We ran ωB97M-V//PBE0-D3(BJ) on the gas-phase reaction InH2 → InH + H (remark: not checked against measurements) and found that its BDE at 298 K is 147.4 kJ/mol, its G(products) − G(reactants) at 298 K and 1 bar is 121 kJ/mol, its G(products) − G(reactants) at 500 K and 1 bar is 103 kJ/mol and its G(products) − G(reactants) at 700 K and 1 bar is 84 kJ/mol.

When the gas-phase reaction LaCp3(PMe3) → LaCp3 + PMe3 is calculated with ωB97M(2)//PBE0-D3(BJ) (remark: not checked against measurements), the BDE at 298 K is 90.1 kJ/mol.

When the gas-phase reaction Mg(Me-amd)2 → Mg(Me-amd) + Me-amd (Me-amd: N,N'-dimethylacetamidinato) is calculated with ωB97M(2)//PBE0-D3(BJ) (remark: not checked against measurements), the BDE at 298 K is 426.5 kJ/mol.

When the gas-phase reaction InF2Cl → InFCl + F is calculated with ωB97M-V//PBE0-D3(BJ) (remark: not checked against measurements), the BDE at 298 K is 433.4 kJ/mol, the G(products) − G(reactants) at 298 K and 1 bar is 392 kJ/mol, the G(products) − G(reactants) at 500 K and 1 bar is 363 kJ/mol and the G(products) − G(reactants) at 700 K and 1 bar is 335 kJ/mol.